With RPBE, we obtain for Si at the Σ7 (111) twist grain boundary in fcc Cu (one solute atom per 1.16 nm²) (remark: the same calculation in r2SCAN missed its lab check) a solute segregation energy to the lowest-energy site from a substitutional site in bulk Cu (negative if bound) of -0.09 eV.